Calculated properties

InAu3Sn3 in R-3 was studied in DFT-LDA, where its density of states within about 0.4 eV of the Fermi level equals 0.414 states/eV per atom.